O3 adsorbed on hydroxylated α-cristobalite SiO2(101) with 4.9 single Si–OH groups per nm², coverage 0.61 × 10¹⁴ cm⁻², molecular state
functional: r²SCAN+rVV10
Q_Bader(adsorbate), net: 0.00 e
vacuum energy level shift on adsorption: -0.13 eV

PEt3 adsorbed on hydroxylated α-Al2O3(0001), with 15.3 bridging OH per nm², coverage 0.73 × 10¹⁴ cm⁻², molecular state
functional: r²SCAN+rVV10
Q_Bader(adsorbate), net: 0.05 e
vacuum energy level shift on adsorption: -0.29 eV

MoCpCl2 adsorbed on Mo(110)
functional: rev-vdW-DF2
remark: some starts fell apart, so it may be short-lived
adsorbate net charge from Bader charge analysis: -1.03 e
adsorption-induced work function shift Δφ for a surface area of 1.12 nm² per adsorbate: -0.81 eV
highest-frequency harmonic mode of the adsorbate: 3148 1/cm

Ru(tmm)(CO)2 adsorbed on Ru(10-11), tmm: trimethylenemethane
functional: rev-vdW-DF2
adsorbate net charge from Bader charge analysis: -1.10 e
adsorption-induced work function shift Δφ for a surface area of 0.93 nm² per adsorbate: -0.23 eV
highest-frequency harmonic mode of the adsorbate: 3022 1/cm

W(CO)6 adsorbed on the clean Rh(111) surface, coverage 1.01 × 10¹⁴ cm⁻², molecular state
functional: r²SCAN+rVV10
remark: at best metastable, as a reacted form is lower in r2SCAN+rVV10
Q_Bader(adsorbate), net: -0.08 e
Φ(with adsorbate) − Φ(without adsorbate): -0.51 eV

adsorbed H2 on Ir(111) with preadsorbed I at 6.8 atoms/nm², A = 1.03 nm²
functional: rev-vdW-DF2
remark: an adsorbed state may be short-lived
adsorbate net charge from Bader charge analysis: -0.01 e
change in surface work function after adsorption: -0.03 eV
highest-frequency harmonic mode of the adsorbate: 4276 1/cm